DFT results

## TaTiVN₃ (P3)
DFT (r2SCAN) results
density: 8.637 g/cm³
mean distance to the nearest neighbour: 2.017 Å
lattice constant a: 5.058 Å
lattice constant c: 5.585 Å
mean distance from the Ti site to its first shell of neighbours: 2.063 Å

## Sr₂CdMoO₆ (I4/m)
hybrid DFT (HSE06) results
density: 5.895 g/cm³
mean distance to the nearest neighbour: 2.069 Å
lattice constant a: 5.710 Å
lattice constant c: 8.286 Å
mean distance from the Cd site to its 6 nearest neighbours: 2.256 Å